Calculated properties

MoAs2 [I4/mmm]
functional: PBE+D3(BJ)
remark: without LO-TO splitting
ω<sub>max</sub>(Γ): 230 cm^-1